[DFT (PBEsol)] HfTiSe₂Te₂, freestanding sheet (remark: doubtful): DOS within ~0.2 eV of EF = 0.287 states/eV per atom
[r2SCAN meta-GGA] famatinite-type Cu₃AsSe₄, (001) in-plane biaxial strain of +1%: DOS within ~0.2 eV of EF = 0.263 states/eV per atom, elastic strain energy = 0.920 meV/atom, mean in-plane stress (negative in compression) = 0.720 GPa
[DFT (PBE)] TaC₂ (P6/mmm): DOS within ~0.2 eV of EF = 0.453 states/eV per atom, avg. Fermi velocity vF = 7.682 10⁵ m/s, isotropically averaged Drude plasma energy = 9.821 eV, intraband plasma energy for polarisation parallel to the basal plane = 9.934 eV, Drude ħω_p (c-axis component) = 9.592 eV, direction-averaged ρλ = 4.588 10⁻¹⁶ Ω m²
[MS2] TaAl (Cmmm): DOS within ~0.2 eV of EF = 0.363 states/eV per atom, avg. Fermi velocity vF = 5.736 10⁵ m/s
[DFT (PBEsol)] NaZn4Bi2 (R-3m): DOS within ~0.2 eV of EF = 0.285 states/eV per atom
[r2SCAN meta-GGA] MoReSe4 (P-6m2), at 3 GPa: DOS within ~0.2 eV of EF = 0.472 states/eV per atom
[DFT (PBE)] LaB₆ (Pm-3m): DOS within ~0.2 eV of EF = 0.132 states/eV per atom
[rVV10] L12 Pt3Pb (Pm-3m): DOS within ~0.2 eV of EF = 0.298 states/eV per atom
[DFT-LDA] MoAl2 (P4/mmm), +1.5% biaxial strain in the (001) plane: DOS within ~0.2 eV of EF = 0.509 states/eV per atom, avg. Fermi velocity vF = 3.991 10⁵ m/s
[r2SCAN meta-GGA] Li₂InSn (Fm-3m), at the lattice parameters of Li₂InPb (remark: doubtful): DOS within ~0.2 eV of EF = 0.281 states/eV per atom, avg. Fermi velocity vF = 11.55 10⁵ m/s
[AM05] Ta3Mn3Sn2 (P-6m2): DOS within ~0.2 eV of EF = 0.848 states/eV per atom, near-EF spin polarization = -15.69 %, largest atomic spin magnetic moment = 1.808 Bohr magnetons
[DFT (PBE)] NbW₂S₆, freestanding sheet, uniaxial strain εxx = -2.4%, x ∥ shortest lattice vector: DOS within ~0.2 eV of EF = 0.383 states/eV per atom, elastic strain energy = 7.595 meV/atom, uniaxial stress as force per unit width (positive for tension) = -3.299 N/m
[DFT (PBE)] Al₂PCl (R-3m), at the lattice parameters of In₂PCl: DOS within ~0.2 eV of EF = 0.323 states/eV per atom
[r2SCAN meta-GGA] AgTe (F-43m): DOS within ~0.2 eV of EF = 0.871 states/eV per atom, avg. Fermi velocity vF = 5.598 10⁵ m/s
[DFT (PBE)] Pt2Ni2SiGe3 (Pm), +3.6% uniaxial strain along [010]: DOS within ~0.2 eV of EF = 0.345 states/eV per atom, elastic strain energy = 6.051 meV/atom, axial stress under uniaxial loading (tensile positive) = 3.513 GPa
[vdW-DF-C09] Cu5S4Se (R3m): DOS within ~0.2 eV of EF = 0.791 states/eV per atom
[DFT-LDA] Ni2AgCuIn2 (Amm2): DOS within ~0.2 eV of EF = 0.464 states/eV per atom
[r2SCAN meta-GGA] SrZnOsO₄ (I4mm): DOS within ~0.2 eV of EF = 0.398 states/eV per atom
[WC] Re2AlB2 (Cmmm): DOS within ~0.2 eV of EF = 0.306 states/eV per atom
[r2SCAN meta-GGA] RuCu₂Al₆ (I4/mmm), under 3 GPa: DOS within ~0.2 eV of EF = 0.401 states/eV per atom
[r2SCAN+rVV10] Mn3Ir (P63/mmc): DOS within ~0.2 eV of EF = 1.028 states/eV per atom
[r2SCAN+rVV10] SiGa (I-4m2), at the lattice parameters of SiSn: DOS within ~0.2 eV of EF = 0.518 states/eV per atom, avg. Fermi velocity vF = 9.871 10⁵ m/s
[LDA (VWN)] Mo₂Co (Fm-3m): DOS within ~0.2 eV of EF = 1.253 states/eV per atom, avg. Fermi velocity vF = 3.445 10⁵ m/s
[r2SCAN meta-GGA] Ti₄NbN₅ (R-3m), uniaxial strain ε = +1.5% along [11-20]: DOS within ~0.2 eV of EF = 0.409 states/eV per atom